{"formula": "ordered Rb0.5K0.5NbO3", "sg": "No. 38", "xc": "MS0", "E_f [eV/atom]": -2.69}
{"formula": "MgAuB4", "sg": "No. 191", "xc": "DFT (PBEsol)", "E_f [eV/atom]": 0.25}
{"formula": "Sc3VFe4", "sg": "No. 166", "xc": "DFT (r2SCAN)", "remark": "doubtful", "E_f [eV/atom]": 0.05}
{"formula": "Cr2Ga2Se5", "sg": "P-3m1", "xc": "r2SCAN+rVV10", "E_f [eV/atom]": -0.69}
{"formula": "ZrTaNbSb", "sg": "No. 139", "xc": "hybrid DFT (HSE06)", "E_f [eV/atom]": -0.33}
{"formula": "Ti3VN2", "sg": "Imma", "xc": "DFT (PBEsol)", "E_f [eV/atom]": -1.39}
{"formula": "Pt4In3Sn", "sg": "No. 139", "xc": "DFT (PBEsol)", "E_f [eV/atom]": -0.35}
{"formula": "InB4PSb4", "sg": "I-4", "xc": "SCAN+rVV10", "E_f [eV/atom]": 0.32}
{"formula": "Mn2FePtCo2", "sg": "No. 99", "xc": "mBEEF", "remark": "doubtful: it includes the strain energy of another functional's geometry", "E_f [eV/atom]": -0.30}
{"formula": "RbScGaF7", "sg": "Imma", "xc": "SevenNet-l3i5+D3(BJ) (machine-learned potential)", "E_f [eV/atom]": -3.27}
{"formula": "ScAsO3", "sg": "No. 160", "xc": "r2SCAN+D3(BJ)", "E_f [eV/atom]": -2.56}
{"formula": "PtNiAl2", "sg": "Fm-3m", "xc": "RPA@r2SCAN", "E_f [eV/atom]": -0.81}
{"formula": "V6OsCo", "sg": "No. 200", "xc": "DFT (PBEsol)", "E_f [eV/atom]": -0.26}
{"formula": "LiLuNiSn", "sg": "F-43m", "xc": "DFT (r2SCAN)", "E_f [eV/atom]": -0.60}
{"formula": "VSnPt2S8", "sg": "P3m1", "xc": "PET-OMat-S (machine-learned potential)", "remark": "doubtful: it includes the strain energy of another functional's geometry", "E_f [eV/atom]": -0.44}
{"formula": "MnBSn", "sg": "P21/m", "xc": "optPBE-vdW", "remark": "doubtful: it includes the strain energy of another functional's geometry", "E_f [eV/atom]": 0.30}